Simulation summary

At the PBEsol level, HfPt3Zn2 (P4/mmm) (on the lattice of VPt3Zn2) shows a mean NN distance of 2.637 Å and an avg. NN distance at the Hf site (12 neighbors) of 2.788 Å.

At the r²SCAN level, the niobium vanadium carbide NbV2C2 (R-3m, #166) (constrained to the HfV2C2 lattice) shows a mean NN distance of 2.079 Å and an avg. NN distance at the Nb site (6 neighbors) of 2.258 Å.

At the PBEsol level, Fe5Ga2Si (I4/mmm) (+1.5% biaxial strain in the (001) plane, other dimensions held) shows a mean NN distance of 2.417 Å, a shortest Si nearest-neighbour distance of 2.397 Å and a maximum first-shell Si–neighbour separation r_max of 2.397 Å.

According to r²SCAN, Mg2Zn5Se2Te5 (R3m) (on the lattice of Mg2Cd5Se2Te5) has a mean NN distance of 2.731 Å and an avg. NN distance at the Zn site (4 neighbors) of 2.759 Å.

At the r²SCAN+D3(BJ) level, TiPt2S5Se (P3m1, #156) (+2% (0001) biaxial strain, out-of-plane dimension fixed) shows a mean NN distance of 2.429 Å, a shortest Ti nearest-neighbour distance of 2.440 Å and a maximum first-shell Ti–neighbour separation r_max of 2.588 Å.

At the r²SCAN level, TiMn2Ga intermetallic (Fm-3m, #225) (constrained to the TiRu2Ga lattice) (remark: doubtful) shows a mean NN distance of 2.627 Å and an avg. NN distance at the Mn site (8 neighbors) of 2.627 Å.

According to HSE06, Pb2MgZnS4 (Pm) (on the lattice of Pb2MgZnSe4) has a mean NN distance of 2.484 Å and a mean radius of the first coordination shell around the sulfur site of 2.554 Å.

At the HSE06 level, the lanthanum scandium tungsten oxide LaScWO6 (P312, #149) (constrained to the LaAlWO6 lattice) shows a mean NN distance of 1.961 Å and an avg. NN distance at the Sc site (6 neighbors) of 2.024 Å.

At the r²SCAN level, the tantalum cobalt boride Ta2CoB2 (Immm, #71) (constrained to the Mo2CoB2 lattice) shows a mean NN distance of 2.097 Å and an avg. NN distance at the Ta site (15 neighbors) of 2.614 Å.

According to r²SCAN, HfAuGa (P-62m) (on the lattice of HfRhGa) has a mean NN distance of 2.662 Å and an avg. NN distance at the Au site (9 neighbors) of 2.716 Å.

At the r²SCAN level, In4GaP4Bi (R3m) (on the lattice of In4GaAs4Bi) shows a mean NN distance of 2.595 Å and an avg. NN distance at the P site (4 neighbors) of 2.632 Å.

At the PBEsol level, SrPbSSe (R3m) (on the lattice of SrCaSSe) shows a mean NN distance of 2.935 Å and an avg. NN distance at the Pb site (6 neighbors) of 2.969 Å.

At the r²SCAN level, YZnSn2 intermetallic (P4/nmm, #129) (ε = +3.6% along [100], all other strain components zero) shows a mean NN distance of 2.977 Å, a shortest Zn nearest-neighbour distance of 2.791 Å and a maximum first-shell Zn–neighbour separation r_max of 3.341 Å.

According to r²SCAN, Ir2Ga5 (C2/c) (-3% uniaxial strain along [010], other dimensions held) has a mean NN distance of 2.489 Å, a shortest Ga nearest-neighbour distance of 2.455 Å and a maximum first-shell Ga–neighbour separation r_max of 3.038 Å.

According to r²SCAN, NbWMn4 intermetallic (P-3m1, #164) (+3% (0001) biaxial strain, out-of-plane dimension fixed) has a mean NN distance of 2.500 Å, a shortest W nearest-neighbour distance of 2.721 Å and a maximum first-shell W–neighbour separation r_max of 2.954 Å.

At the HSE06 level, zinc aluminate spinel (Fd-3m, #227) (+3.6% (111) biaxial strain, out-of-plane dimension fixed) shows a mean NN distance of 1.956 Å, a shortest Al nearest-neighbour distance of 1.947 Å and a maximum first-shell Al–neighbour separation r_max of 1.969 Å.

At the r²SCAN+rVV10 level, FeC6Ge2N6 (P-3) (at 1 GPa) shows a mean NN distance of 1.326 Å, a shortest Fe nearest-neighbour distance of 1.864 Å and a maximum first-shell Fe–neighbour separation r_max of 1.864 Å.

At the r²SCAN level, AlB2-type niobium diboride (shear strain of +4.5% between the [11-20] and [0001] directions) shows a mean NN distance of 1.993 Å, a shortest B nearest-neighbour distance of 1.791 Å and a maximum first-shell B–neighbour separation r_max of 1.793 Å.

At the PBEsol level, γ′-Ni3Al (Pm-3m) (+2% biaxial strain in the (001) plane, other dimensions held) shows a mean NN distance of 2.513 Å, a shortest Al nearest-neighbour distance of 2.513 Å and a maximum first-shell Al–neighbour separation r_max of 2.538 Å.

At the PBEsol level, La6FeBi2 (P-62m) (on the lattice of Y6FeBi2) shows a mean NN distance of 3.037 Å and a mean radius of the first coordination shell around the lanthanum site of 3.338 Å.

At the r²SCAN level, SRO327 (I4/mmm, #139) (shear strain of +3.6% between the [110] and [001] directions) shows a mean NN distance of 2.117 Å, a shortest O nearest-neighbour distance of 1.969 Å and a maximum first-shell O–neighbour separation r_max of 1.992 Å.

At the r²SCAN+rVV10 level, MoSnS2Se2 (C2/m, #12) (constrained to the HfSnS2Se2 lattice) shows a mean NN distance of 2.493 Å and an avg. NN distance at the Mo site (6 neighbors) of 2.528 Å.

According to r²SCAN, iridium (shear strain of +4.5% between the [110] and [001] directions) has a mean NN distance of 2.681 Å, a shortest Ir nearest-neighbour distance of 2.681 Å and a maximum first-shell Ir–neighbour separation r_max of 2.767 Å.

At the r²SCAN level, NaCaHfNbO6 (F-43m, #216) (constrained to the NaSrHfNbO6 lattice) shows a mean NN distance of 2.160 Å and an avg. NN distance at the Ca site (12 neighbors) of 2.851 Å.